At the r²SCAN+rVV10 shifted to the HSE06 gap level, C4H8ErNO8 (P2_1, No. 4) (remark: 4f levels left out) shows a direct-transition absorption onset at α = 1 × 10⁴ cm⁻¹ of 6.37 eV, a theoretical absorption onset relative to the band gap of 0.11 eV, a direct-transition absorption onset at α = 10 × 10⁴ cm⁻¹ of 7.10 eV, an optical absorption coefficient for vertical transitions at a wavelength of 589 nm of 0.00 per μm and a η_max of an ideal 0.5 μm thick solar cell (direct transitions only) of 0.0 %.
According to r²SCAN+rVV10 shifted to the HSE06 gap, C4H18Cl4MnN8O4 (P2_1/c, No. 14) has a direct-transition absorption onset at α = 1 × 10⁴ cm⁻¹ of 6.40 eV, a theoretical absorption onset relative to the band gap of 1.67 eV, a direct-transition absorption onset at α = 10 × 10⁴ cm⁻¹ of 6.77 eV, an optical absorption coefficient for vertical transitions at a wavelength of 589 nm of 0.00 per μm and a η_max of an ideal 0.5 μm thick solar cell (direct transitions only) of 0.0 %.
At the r²SCAN+rVV10 shifted to the HSE06 gap level, C11H10AgN3O3 (P2/c, No. 13) shows a direct-transition absorption onset at α = 1 × 10⁴ cm⁻¹ of 4.01 eV, a theoretical absorption onset relative to the band gap of 0.04 eV, a direct-transition absorption onset at α = 10 × 10⁴ cm⁻¹ of 4.08 eV, an optical absorption coefficient for vertical transitions at a wavelength of 589 nm of 0.00 per μm and a η_max of an ideal 0.5 μm thick solar cell (direct transitions only) of 0.0 %.
According to r²SCAN shifted to the HSE06 gap, KNbO3 (P4mm, No. 99) has a direct-transition absorption onset at α = 1 × 10⁴ cm⁻¹ of 3.83 eV, a theoretical absorption onset relative to the band gap of 0.93 eV, a direct-transition absorption onset at α = 10 × 10⁴ cm⁻¹ of 3.88 eV, an optical absorption coefficient for vertical transitions at a wavelength of 589 nm of 0.00 per μm and a η_max of an ideal 0.5 μm thick solar cell (direct transitions only) of 0.1 %.
At the r²SCAN+rVV10 shifted to the HSE06 gap level, C20H20O6 (P-1, No. 2) shows a direct-transition absorption onset at α = 1 × 10⁴ cm⁻¹ of 4.64 eV, a theoretical absorption onset relative to the band gap of 0.04 eV, a direct-transition absorption onset at α = 10 × 10⁴ cm⁻¹ of 4.83 eV, an optical absorption coefficient for vertical transitions at a wavelength of 589 nm of 0.00 per μm and a η_max of an ideal 0.5 μm thick solar cell (direct transitions only) of 0.0 %.
At the r²SCAN+rVV10 shifted to the HSE06 gap level, RbPbPmCl6 (P-31c, No. 163) (remark: 4f levels left out) shows a direct-transition absorption onset at α = 1 × 10⁴ cm⁻¹ of 5.70 eV, a theoretical absorption onset relative to the band gap of 0.04 eV, a direct-transition absorption onset at α = 10 × 10⁴ cm⁻¹ of 5.70 eV, an optical absorption coefficient for vertical transitions at a wavelength of 589 nm of 0.00 per μm and a η_max of an ideal 0.5 μm thick solar cell (direct transitions only) of 0.0 %.
At the r²SCAN+rVV10 shifted to the HSE06 gap level, ordered Hg0.25Cd0.75Br2 (R-3m, No. 166) shows a direct-transition absorption onset at α = 1 × 10⁴ cm⁻¹ of 3.46 eV, a theoretical absorption onset relative to the band gap of 0.53 eV, a direct-transition absorption onset at α = 10 × 10⁴ cm⁻¹ of 4.52 eV, an optical absorption coefficient for vertical transitions at a wavelength of 589 nm of 0.00 per μm and a η_max of an ideal 0.5 μm thick solar cell (direct transitions only) of 1.4 %.
According to r²SCAN+rVV10 shifted to the HSE06 gap, Cs3K2TlBr6 (C2/m) has a direct-transition absorption onset at α = 1 × 10⁴ cm⁻¹ of 4.72 eV, a theoretical absorption onset relative to the band gap of 0.09 eV, a direct-transition absorption onset at α = 10 × 10⁴ cm⁻¹ of 5.34 eV, an optical absorption coefficient for vertical transitions at a wavelength of 589 nm of 0.00 per μm and a η_max of an ideal 0.5 μm thick solar cell (direct transitions only) of 0.0 %.